When Sr$_2$Mn$_2$BiAs$_3$ (Imm2, #44) (transition: Néel) is calculated with r²SCAN fit to orders, the Weiss constant from a fit to ordered spin states is -2160 K, the spin-wave bandwidth from exchange constants fitted to magnetic orderings is 144 meV and the magnon velocity v$_m$ by energy-mapping analysis is 44.4 km/s.
When Cs$_3$Au$_3$SbAs (R-3m, #166) is calculated with r²SCAN+rVV10, the net magnetic moment μ is 0.00 μB/atom.